DFT results

WC run on 2H-silver aluminate, nickel replacing silver (Ni_Ag), 1 out of 8 finished: net spin moment of the cell = 1 μB, largest spin moment on one atom = 0.781 μB
r²SCAN run on rhombohedral barium hexafluororhodate(IV) (R3̄m), oxygen replacing fluorine (O_F), doped with 8.33% oxygen (remark: doubtful: the cells may differ in a second way, such as a distortion that only some of them made, so their differences needn't come from the stated change) finished: density of states within about 0.4 eV of the Fermi level = 0.180 states/eV per atom, spin polarisation near the Fermi level = -78.50 %